Task: estimate the r²SCAN+rVV10 result for tricarbonyl(trimethylenemethane)ruthenium adsorbed on amorphous SiO2 with 4.1 OH per nm² (1.45 nm² cell) (remark: one patch of a glass that a learned potential made; the reference surface relaxed to a lower form; the slab has a lower form).
Answer: adsorption-induced dipole moment per cell, positive if its positive end points away from the surface -0.01 e Å, ZPE correction to the adsorption energy 0.03 eV and harmonic entropy change of adsorption, ΔS<sub>ads</sub>(250 °C, 1 bar) -185 J/(mol K)